Calculations on Mg at the Σ3(112)[1-10] symmetric tilt GB in fcc Rh (substitutional solute on the Rh site, 2.83 atoms nm⁻²) with DFT-r2SCAN yield a shortest magnesium-rhodium distance of 2.62 Å, a net Bader charge of the Mg solute atom of 1.62 e and an additional expansion perpendicular to the boundary plane vs. the clean boundary of 0.05 Å.